Dy2O2Te (space group I4/mmm, tetragonal), under biaxial strain of +1.5% in the (001) plane / CHGNet 0.3.0 (machine-learned potential) / strain-induced change in total energy 4.422 meV atom⁻¹ / mean biaxial stress (tension positive) 2.433 GPa
AlBr2N2Nb (space group Pm, monoclinic), +1% (100) biaxial strain, out-of-plane dimension fixed / PBE+D3(BJ) / strain-induced change in total energy 3.211 meV atom⁻¹ / mean biaxial stress (tension positive) 3.035 GPa
Ga8N5P3 (space group P3m1), +3% biaxial strain in the (0001) plane / PET-OMAD-S+D3(BJ) (machine-learned potential) / strain-induced change in total energy 18.11 meV atom⁻¹ / mean biaxial stress (tension positive) 6.582 GPa
Zn4SeTe3 (space group R3m), -0.75% uniaxial strain along [0001] / Stillinger-Weber (force field) / strain-induced change in total energy 0.381 meV atom⁻¹ / axial stress under uniaxial loading (tensile positive) -0.583 GPa
NbSe2, 2D sheet, +1.2% in-plane uniaxial strain perpendicular to the shortest lattice vector / PET-MAD-S 1.6 (machine-learned potential) / strain-induced change in total energy 0.885 meV atom⁻¹ / σ2D (uniaxial, tensile positive) 0.644 N/m
zinc-blende InP (space group F-43m), -4.5% biaxial strain in the (001) plane, other dimensions held / DFT-LDA / strain-induced change in total energy 54.96 meV atom⁻¹ / mean biaxial stress (tension positive) -8.677 GPa
C7GeSi6 (space group I-4m2, tetragonal), under biaxial strain of -2% in the (100) plane / DFT (PBE) / strain-induced change in total energy 14.93 meV atom⁻¹ / mean biaxial stress (tension positive) -11.25 GPa
Co3RuSi4 (space group R3, rhombohedral), sheared by +5.4% between the [1-100] and [0001] axes / MACE-MPA-0 (machine-learned potential) / strain-induced change in total energy 12.89 meV atom⁻¹ / shearing stress 6.700 GPa
cubic NiO, under biaxial strain of +1.6% in the (110) plane / rigid-ion Morse (force field) (remark: not the ground state) / strain-induced change in total energy 5.490 meV atom⁻¹ / mean biaxial stress (tension positive) 5.845 GPa
CdS2Zn (space group P3m1, trigonal), under biaxial strain of +2% in the (0001) plane / Stillinger-Weber (force field) / strain-induced change in total energy 8.379 meV atom⁻¹ / mean biaxial stress (tension positive) 2.965 GPa
Ba3BiNaO6 (space group R-3c, rhombohedral), [1-100] axis strained uniaxially by -2% / MACE-MPA-0 (machine-learned potential) / strain-induced change in total energy 1.949 meV atom⁻¹ / axial stress under uniaxial loading (tensile positive) -1.725 GPa
Cl3K2Na (space group P-3m1, trigonal), under biaxial strain of +0.75% in the (0001) plane / DFT (PBEsol) / strain-induced change in total energy 0.158 meV atom⁻¹ / mean biaxial stress (tension positive) 0.221 GPa
FeCo3S8 (space group R-3), -2% biaxial strain in the (0001) plane / DFT (PBE) (remark: doubtful) / strain-induced change in total energy 8.716 meV atom⁻¹
GeRu4Si3 (space group R3, rhombohedral), under biaxial strain of +2% in the (0001) plane / DFT (PBEsol) / strain-induced change in total energy 14.21 meV atom⁻¹ / mean biaxial stress (tension positive) 8.339 GPa
N3NbTa2 (space group Imm2, orthorhombic), under biaxial strain of -1.2% in the (001) plane / MACE-MPA-0 (machine-learned potential) / strain-induced change in total energy 4.568 meV atom⁻¹ / mean biaxial stress (tension positive) -5.579 GPa
Ir2PtCuAl8 (space group C222), -1.2% uniaxial strain along [001] / DFT (PBEsol) / strain-induced change in total energy 0.987 meV atom⁻¹ / axial stress under uniaxial loading (tensile positive) -1.810 GPa